OH-terminated α-cristobalite SiO₂(101) bearing 4.9 single Si–OH groups per square nanometer, surface O atom (bonded to Si, and to Hf of the adsorbate; 0.3 Å below the adsorbate-free surface's top heavy atom) beside the adsorbed product of the step O-HfCl3* + H2Se → O-HfCl2(SeH)* + HCl (earlier: HfCl4 binds at O-H and loses Cl as HCl), coverage 0.61 per nm²
functional: r²SCAN+rVV10
remark: the product may have lower forms
d(O–Si): 1.62 Å
O(surface)-Hf(adsorbate) bond distance: 1.93 Å

bare (110) face of molybdenum, reaction AlEt3 → AlEt2* + Et* (AlEt3 = triethylaluminium) at a full inhibitor layer of aniline (bound by aniline → C6H6N* + ½ H2; 2.6 per nm²), 1.54 nm² cell, gas at 10 Pa
functional: transition-state theory on optB88-vdW//r²SCAN+rVV10
remark: not checked against measurements; an upper limit; from a constrained structure, not a true saddle; the inhibitors move aside, over an unknown barrier; the true top may be higher; with estimated vibrations
log10(k/s⁻¹) from the adsorbed state at 250 °C: -17.8

amorphous phase of Si₄O₅N₂, reaction Si-O + NH3 → Si-NH2 + H-O of one molecule with one Si-O bond, at one 1.67 Å bond picked for a low transition state and for a low product, with the attacked Si bonded to 3 O and 1 N, and the leaving O to 2 Si at an angle of 91° to the bond
functional: r²SCAN+rVV10
remark: not checked against measurements; a learned potential made the glass; other bonds change too; the molecule is no longer intact at the start
ΔE(free molecule + empty glass → pre-reaction complex): -0.62 eV

A-lanthanum oxide, Zn incorporated on the La sublattice, net spin 1 μB at charge 0 and 0 μB at charge -1
functional: DD-r²SCAN
remark: the same atoms are lower as another defect; such values missed their lab check
full width at half maximum of the emission band at 0 K for electron capture at charge 0: 0.47 eV